Computed values

compound & space group & system & functional & remark & result \\
\hline
RbSm(CO3)2 & C2/c & (11-1) surface, ending in SmCO3 over O, from the bulk band edges & HSE06 & 4f levels left out & ionization potential 6.90 eV \\
Ti$_{3}$Ru$_{4}$Zn & R$\bar{3}$m & (0001) facet, top layer a half-occupied layer of Zn, then Ru & r²SCAN & - & surface energy 2.50 J/m² \\
Li$_{2}$HfF$_{6}$ & P$\bar{3}$1m & S dopant on a F site, growth conditions giving the lowest defect formation energy & r2SCAN with HSE06 band edges & further charges may be stable & formation energy with Fermi level at valence band top (charge +3) -7.17 eV; formation energy with Fermi level at valence band top (charge +2) -4.33 eV; formation energy with Fermi level at valence band top (charge +1) -1.12 eV; formation energy with Fermi level at valence band top (charge 0) 2.96 eV; formation energy with Fermi level at valence band top (charge -1) 8.17 eV \\
MgHf$_{2}$O$_{5}$ & Cmcm & Pm dopant on a Mg site & r2SCAN with HSE06 band edges & - & unpaired electrons outside 4f shells (charge +1) 0.00; unpaired electrons outside 4f shells (charge 0) 1; unpaired electrons outside 4f shells (charge -1) 0.00; unpaired electrons outside 4f shells (charge -2) 1; unpaired electrons outside 4f shells (charge -3) 0.00 \\
Cd$_{4}$Te$_{3}$Se & Pmm2 & (010) facet, top layer CdTe, then CdTe and CdSe, from the bulk band edges & HSE06 & - & electron affinity 4.32 eV \\
CuInSeS & Cc & (110) facet, top layer Cu, then S, from the bulk band edges & HSE06 & - & electron affinity 4.73 eV \\
D022 VPt$_{3}$ & - & (101) facet, top layer Pt, then Pt and V and, on the other side, top layer Pt, then V & r²SCAN & - & mean surface energy 2.60 J/m²; mean tensile surface stress averaged over directions 2.5 N/m \\
CaZn$_{2}$ & P6$_{3}$/mmc & isolated In impurity & r²SCAN & it replaces Zn & heat of solution at saturation 0.18 eV; change of volume 10.5 Å³ per solute atom \\